DFT results

compound & space group & system & theory & remark & result \\
\hline
α-Al2O3 & R-3c & interstitial N, charge +1, spin 1, about C1 symmetry & PBEsol on HSE06 geometries & a lower, rearranged state exists; the ground state is unsure & net spin on all the Al atoms 0.08 electrons; net spin on all the N atoms 1.05 electrons; net spin on all the O atoms 0.87 electrons \\
wurtzite AlN & P63mc & C on N's site next to interstitial H, charge -1, spin 1/2, about Cs symmetry & hybrid DFT (HSE06) & this charge is never the stable one & net spin on all the Al atoms 0.18 electrons; net spin on all the C atoms 0.24 electrons; net spin on all the H atoms 0.39 electrons; net spin on all the N atoms 0.18 electrons \\